H as an interstitial at the interface of NiGe(010) on Ge(001), 1.55×10¹⁴ per cm² by r2SCAN meta-GGA (remark: another sort of site lies lower; an idealized interface; this method failed its lab check) → energy change on moving from the main interface site to an interstitial site in the bulk of germanium 1.34 eV, energy difference ΔE for Ge-site substitution in the first NiGe atomic layer, measured from the main interface site -0.34 eV, energy of the interstitial configuration at the interface, measured from the primary interface site 0.00 eV, interstitial energy in the NiGe interior with respect to the main interface site 0.48 eV
RhSi on top of CdSe(000-1) by r2SCAN meta-GGA → interface energy 1.39 J m-2
interface between Ni(111) and GeO2(0001) (quartz structure) by r²SCAN+rVV10 → interface spacing 2.78 Å
In0.625Al0.375As0.625Sb0.375/GaAsSb (Sb fraction 0.875) heterojunction on a (001) InP substrate by HSE06 with spin–orbit coupling → conduction band offset ΔEc (positive if lower in In0.625Al0.375As0.625Sb0.375) 0.316 eV, valence band offset ΔEv (positive if lower in GaAs0.125Sb0.875) -0.437 eV, computed bandgap of In0.625Al0.375As0.625Sb0.375 0.781 eV, computed bandgap of GaAs0.125Sb0.875 0.659 eV